the gas-phase oxidative addition CoCp(CO) + CH3CH2I → Co(C2H5)CpI(CO) was studied in ωB97X-D3(BJ), where its Hirshfeld charge on the Co in the first reactant equals 0.15 e, its C-I distance (reacting bond in the second reactant) equals 2.13 Å, its C-I Mayer bond order (reacting bond in the second reactant) equals 1.03 and its Hirshfeld charge on the C at the reaction site in the second reactant equals -0.08 e.
the vapor-phase oxidative addition (OA) step Co(CO)2(NO) + NH3 → CoH(NH2)(CO)2(NO) was studied in ωB97X-D3(BJ) (remark: spin-contaminated), where its Hirshfeld charge on the Co in the first reactant equals 0.10 e.
Within ωB97X-D3(BJ), the vapor-phase oxidative addition (OA) step Co(CH2CHCH2)(CO)2 + SiH2Cl2 → CoH(CH2CHCH2)(SiHCl2)(CO)2 is found to have a Hirshfeld charge on the Co in the first reactant of -0.01 e, a Si-H distance (reacting bond in the second reactant) of 1.47 Å, a Si-H Mayer bond order (reacting bond in the second reactant) of 0.94 and a Hirshfeld charge on the Si in the second reactant of 0.35 e.
Within ωB97X-D3(BJ), the gas-phase oxidative addition CoCp(CO) + CH4 → CoH(CH3)Cp(CO) is found to have a Hirshfeld charge on the Co in the first reactant of 0.15 e, a C-H distance (reacting bond in the second reactant) of 1.10 Å, a C-H Mayer bond order (reacting bond in the second reactant) of 1.00 and a Hirshfeld charge on the C in the second reactant of -0.17 e.
the vapor-phase oxidative addition (OA) step Co(CO)2(NO) + Si2H6 → Co(SiH3)2(CO)2(NO) was studied in ωB97X-D3(BJ) (remark: spin-contaminated), where its Hirshfeld charge on the Co in the first reactant equals 0.10 e.
Within ωB97X-D3(BJ), the vapor-phase oxidative addition (OA) step Co(CH2CHCH2)(CO)2 + H2 → CoH2(CH2CHCH2)(CO)2 is found to have a Hirshfeld charge on the Co in the first reactant of -0.01 e, a H-H distance (reacting bond in the second reactant) of 0.76 Å and a H-H Mayer bond order (reacting bond in the second reactant) of 1.00.
Within ωB97X-D3(BJ), the gas-phase oxidative addition CoCp(CO) + N2H4 → Co(NH2)2Cp(CO) is found to have a Hirshfeld charge on the Co in the first reactant of 0.15 e, a N-N distance (reacting bond in the second reactant) of 1.42 Å, a N-N Mayer bond order (reacting bond in the second reactant) of 1.08 and a Hirshfeld charge on the N at the reaction site in the second reactant of -0.23 e.
the vapor-phase oxidative addition (OA) step Co(CH2CHCH2)(CO)2 + HCl → CoH(CH2CHCH2)Cl(CO)2 was studied in ωB97X-D3(BJ), where its Hirshfeld charge on the Co in the first reactant equals -0.01 e, its Cl-H distance (reacting bond in the second reactant) equals 1.28 Å, its Cl-H Mayer bond order (reacting bond in the second reactant) equals 0.99 and its Hirshfeld charge on the Cl in the second reactant equals -0.13 e.
Within ωB97X-D3(BJ), the gas-phase reaction CoCp(CO) + Si(OH)(NH2)3 → CoH(OSi(NH2)3)Cp(CO) (second reactant: a molecular model of a silanol on nitride; surface modeled: silicon nitride) is found to have a Hirshfeld charge on the Co in the first reactant of 0.15 e, a H-O distance (reacting bond in the second reactant) of 0.96 Å and a H-O Mayer bond order (reacting bond in the second reactant) of 0.94.